r2SCAN run on HfAg3LiS4 in P-43m, No. 215 finished: average electron effective mass = 0.36 mₑ
HSE06 run on TlCaLaBr6 in P-31c finished: theoretical E_g (direct) = 4.75 eV, theoretical E_g^SOC = 4.35 eV, theoretical minimum direct band gap with spin-orbit coupling = 4.38 eV
r2SCAN+rVV10 run on SnAg2Rb2Te4 in Fmm2, No. 42 finished: Bader partial charge averaged over Rb sites = 0.78 e, Bader partial charge averaged over Ag sites = 0.12 e, Bader partial charge averaged over Sn sites = 0.80 e, Bader partial charge averaged over Te sites = -0.65 e
r2SCAN+U run on MnBO3 in R-3, No. 148 finished: ab-plane hole mass = 1.3 mₑ, m_h* (∥ c) = 1.9 mₑ
r2SCAN run on Mg3Ir2Al in Fd-3m finished: theoretical electronic band gap = 0.0 eV
r2SCAN+rVV10 run on SnLiBr3 in Cmc21, No. 36 finished: m*_DOS,h = 4.2 mₑ, VB effective density of states at room temperature = 2.2e+20 cm⁻³, energy spacing of the two uppermost valence bands = 0.20 eV
r2SCAN run on InAg4Ca3 in P4/mmm, No. 123 finished: zz component of the Ag electric-field-gradient tensor in its principal axis system = 5.26 ×10²¹ V/m², Ag-site field-gradient asymmetry parameter = 0.56, zz component of the In electric-field-gradient tensor in its principal axis system = 5.58 ×10²¹ V/m², In-site field-gradient asymmetry parameter = 0.00, magnitude of the In quadrupole coupling constant = 104 MHz, maximum indium nuclear quadrupole resonance (NQR) frequency = 17.3 MHz
r2SCAN run on Al5Zn3La2 in Ibam, No. 72 finished: plasma energy = 3.59 eV, root-mean-square Fermi velocity = 6.06 ×10⁵ m/s, ρ_0 × λ = 26.7 ×10⁻¹⁶ Ω m², minimum unscreened plasma frequency = 2.64 eV, largest principal plasma frequency = 4.04 eV, resistivity–mean free path product along the best axis = 22.5 ×10⁻¹⁶ Ω m²
r2SCAN run on ZrPd5Zn in P4/mmm finished: zirconium 4d occupation number per atom = 2.8, zirconium 4d band centre (filled states only, Fermi level at zero) = -2.87 eV, palladium 4d occupation number per atom = 9.4, palladium 4d band centre (filled states only, Fermi level at zero) = -2.64 eV, zinc 3d occupation number per atom = 10, zinc 3d band centre (filled states only, Fermi level at zero) = -6.78 eV
r2SCAN run on CrFeRh6 in P4/mmm finished: net spin moment = 0.3 μ_B/atom
r2SCAN+rVV10 run on C14H12CoN4O5 in C2/m, No. 12 finished: E_form = -0.3 eV/atom
HSE06 run on CeCm2O6 in P-3m1, No. 164 finished: theoretical E_g (direct) = 0.20 eV
r2SCAN run on RuGaF6 in R-3, No. 148 finished: electron DOS mass m_de = 26 mₑ, 300 K effective density of conduction-band states N_C = 3.4e+21 cm⁻³, spacing of the two lowest conduction bands in the spin channel of the CBM = 1.25 eV, energy separation to the opposite-spin conduction band minimum = 1.00 eV, hole effective mass = 18 mₑ, m*_DOS,h = 27 mₑ
r2SCAN run on AgCa2BaF8 in P-1, No. 2 finished: valence band edge splitting ΔE_v between spin channels = 0.16 eV, onset of opposite-spin states above the bottom of the conduction band = 4.12 eV
r2SCAN+rVV10 run on AuBiTl2Cl6 in P1, No. 1 finished: average electron effective mass = 0.64 mₑ
r2SCAN run on HfZn3 in R-3m finished: energy width ΔE of the hyperbolic window = 0.00 eV, average interband contribution to Im(ε) in the 800–2500 nm range = 41
r2SCAN run on Pd2OF2 in I41/amd, No. 141 finished: m_n* parallel to the (001) plane = 6.3 mₑ, electron effective mass along c = 1.4 mₑ
r2SCAN run on PtGeAs in P21/c, No. 14 finished: magnitude of the As quadrupole coupling constant = 44.6 MHz, maximum arsenic nuclear quadrupole resonance (NQR) frequency = 24.1 MHz
r2SCAN+rVV10 run on BiCaCsI6 in P312, No. 149 finished: Bader partial charge averaged over Cs sites = 0.84 e, Bader partial charge averaged over Ca sites = 1.52 e, Bader partial charge averaged over Bi sites = 1.23 e, Bader partial charge averaged over I sites = -0.60 e
r2SCAN run on RhLaPO in P4/nmm, No. 129 finished: ε_2 at 3 eV excluding the intraband (Drude) term = 9.1, ε_2 at 5 eV excluding the intraband (Drude) term = 4.8
r2SCAN run on Pt7InP2 in I4/mmm finished: B_0 = 220 GPa
r2SCAN+rVV10 shifted to the HSE06 gap run on C10H17N5O5 in P21, No. 4 finished: RI (long-wavelength limit) = 1.64, high-frequency relative permittivity = 2.68, n at 589 nm = 1.66, long-wavelength refractive-index anisotropy = 0.045, birefringence (λ = 589 nm) = 0.048, ν_d = 44
r2SCAN run on MnLuFrSe3 in Cmcm, No. 63 finished: mean combined spin moment of each Mn atom and the polarization it induces = 4.89 μB
r2SCAN+rVV10 run on Cs2NaZrCl6 in Fm-3m finished: mean atomic volume = 29 Å3/atom